Calculated properties

transition-state theory on r²SCAN+rVV10 gives the reaction SiH2Cl2(g) → SiH2Cl* + Cl* (dissociative adsorption) at two neighbouring atoms of a step's edge (bare Si and bare Si) on otherwise H-terminated Si(001)-(2×1) with nonrebonded SB steps (4.73 nm² supercell) (remark: this method missed its lab check on barriers; a spin crossing wasn't calculated) a base-10 logarithm of the rate constant (s⁻¹) at 800 °C, with the adsorbed state as the initial state of 10.5 and a base-10 logarithm of the rate constant (s⁻¹) at 1000 °C, with the adsorbed state as the initial state of 10.7.